SevenNet-0 (machine-learned potential) run on Cs2PtI6 [Fm-3m], +2.4% biaxial strain in the (111) plane, other dimensions held finished: energy relative to the unstrained cell = 2.657 meV/atom, mean in-plane stress, positive in tension = 0.392 GPa
SevenNet-0+D3(BJ) (machine-learned potential) run on orthorhombic Li₂GaAlO₄ [C222₁, no. 20], -1% biaxial strain in the (001) plane finished: energy relative to the unstrained cell = 0.818 meV/atom, mean in-plane stress, positive in tension = -1.190 GPa
LDA run on trigonal MgCd₃O₄ [P3m1, no. 156], +0.5% uniaxial strain along [0001] finished: energy relative to the unstrained cell = 0.089 meV/atom, uniaxial stress, positive in tension = 0.395 GPa
PBE run on tetragonal Fe₂CoNi [P4/mmm, no. 123], -0.75% uniaxial strain along [100] (remark: doubtful: it includes the strain energy of another functional's geometry) finished: energy relative to the unstrained cell = 1.868 meV/atom
PET-OMat-S+D3(BJ) (machine-learned potential) run on tetragonal Li₂TaNbO₆ [I4mm, no. 107], +1.5% biaxial strain in the (001) plane finished: energy relative to the unstrained cell = 4.390 meV/atom, mean in-plane stress, positive in tension = 3.593 GPa
PBE run on tetragonal Ba₂SnTiO₆ [P4/mmm, no. 123], +0.8% biaxial strain in the (001) plane finished: energy relative to the unstrained cell = 1.496 meV/atom, mean in-plane stress, positive in tension = 2.250 GPa
MACE-MPA-0+D3(BJ) (machine-learned potential) run on cubic InF₃ (indium(III) fluoride) [Pm-3m, no. 221], -1% biaxial strain in the (110) plane finished: energy relative to the unstrained cell = 1.324 meV/atom, mean in-plane stress, positive in tension = -1.169 GPa
MACE-MPA-0 (machine-learned potential) run on hexagonal ReO₃ (rhenium(VI) oxide) [P6₃22, no. 182], +3% biaxial strain in the (0001) plane finished: energy relative to the unstrained cell = 17.38 meV/atom, mean in-plane stress, positive in tension = 7.777 GPa
PBEsol+D3 run on B1 zinc(II) oxide, +1% uniaxial strain along [110] finished: energy relative to the unstrained cell = 0.924 meV/atom, uniaxial stress, positive in tension = 1.991 GPa
EAM (force field) run on trigonal Co₂Ni₂Cu₄Al₇ [P3m1, no. 156], -3.6% biaxial strain in the (0001) plane (remark: doubtful: it relaxed to a cell whose proportions differ from the given one's by over 8%) finished: energy relative to the unstrained cell = 20.50 meV/atom, mean in-plane stress, positive in tension = -5.726 GPa
LDA run on monoclinic ZnCd₂Hg₃S₃Te₃ [Cm, no. 8], -0.5% biaxial strain in the (001) plane finished: energy relative to the unstrained cell = 0.414 meV/atom, mean in-plane stress, positive in tension = -0.480 GPa
PBE run on trigonal BaMg₂P₂ [P-3m1, no. 164], -1.2% biaxial strain in the (10-10) plane finished: energy relative to the unstrained cell = 2.623 meV/atom, mean in-plane stress, positive in tension = -1.385 GPa
r2SCAN run on cubic Ba₂CoMoO₆ [Fm-3m, no. 225], -2% biaxial strain in the (001) plane (remark: doubtful: the cells may differ in a second way, such as a distortion that only some of them made, so their differences needn't come from the stated change) finished: energy relative to the unstrained cell = -14.97 meV/atom, mean in-plane stress, positive in tension = -2.848 GPa, density of states within about 0.2 eV of the Fermi level = 0.205 states/eV per atom
PET-MAD-S 1.6+D3(BJ) (machine-learned potential) run on monoclinic Se₃Cl₂ [P2₁/c, no. 14], +2.4% uniaxial strain along [100], other dimensions held finished: energy relative to the unstrained cell = 1.082 meV/atom, uniaxial stress, positive in tension = 0.516 GPa
PBEsol run on Hf2ZrTiO8 [Cmmm], -1.2% biaxial strain in the (010) plane finished: energy relative to the unstrained cell = 6.663 meV/atom, mean in-plane stress, positive in tension = -7.259 GPa
SevenNet-0 (machine-learned potential) run on tetragonal MgAlCH [P4/mmm, no. 123], +1.5% uniaxial strain along [110] finished: energy relative to the unstrained cell = 1.869 meV/atom, uniaxial stress, positive in tension = 4.084 GPa